amorphous In-Ga-Zn-O (In:Ga:Zn = 1:3:2), In atom (bonded to 5 O; to 6 O without the defect; 2.59 Å from the defect) at an O vacancy (charge 0; the missing O was bonded to 3 In and 1 Ga; nearest metals Ga at 1.7 Å, In at 2.2 Å, In at 2.5 Å, In at 2.6 Å and Zn at 3.1 Å) / DFT (r2SCAN) (remark: such values missed their lab check, which had only other elements; a learned potential made the glass; the sign means little, as η is near 1) / quadrupole coupling C_Q of ¹¹⁵In -73 MHz / field-gradient asymmetry η 0.97